DFT results

According to r2SCAN+rVV10, a neutral Bi vacancy in a sheet of NiBi2F8 (33-atom cell) has a net magnetic moment of the simulation cell (spin only) of 7 Bohr magnetons and a maximum local spin moment of 1.943 Bohr magnetons.

At the hybrid DFT (HSE06) level, S substituting for As (site 4 of 4) in Al7P3As4 [P1] (1 in 8) shows a calculated widest band gap in the vicinity of the Fermi level of 1.984 eV and a calculated highest occupied to lowest unoccupied eigenvalue gap of 0.000 eV.

At the DFT (LDA) level, Co3InO8Tl [Cm, No. 8] (remark: doubtful: it includes the strain energy of another functional's geometry) shows an E_f of -1.44 eV/atom.

According to PBEsol+DMFT, TiAu2 [P4/nmm] has a maximum PM-phase persistent d-shell moment of 0.116 Bohr magnetons, a maximum instantaneous local moment of a d shell of 1.656 Bohr magnetons and a quasiparticle mass enhancement factor m*/mb of 1.140.

According to DFT (LDA), the (101) surface plane of AuCa4Pt [P4/mmm, No. 123] (16.2 Å slab) has a density of states N(E) averaged over approximately EF ± 0.2 eV of 0.412 states/eV per atom.

According to DFT (r2SCAN), HfSr2Te4 [Pbam, No. 55] has a lattice constant a of 8.241 angstrom, a lattice constant b of 13.49 angstrom and a c-axis length of 4.447 angstrom.

According to hybrid DFT (HSE06), the (100) surface plane of CoPtW2 [I4/mmm, No. 139] (5.6 Å slab) has a calculated bandgap of 0.00 eV.

At the DFT (r2SCAN) level, Cl2Sb5Se18Y25 [C2, No. 5] (near pair) shows a lattice constant a of 13.81 angstrom, a lattice constant b of 20.62 angstrom, a c-axis length of 10.17 angstrom and a d_min(Cl–Cl) of 3.638 angstrom.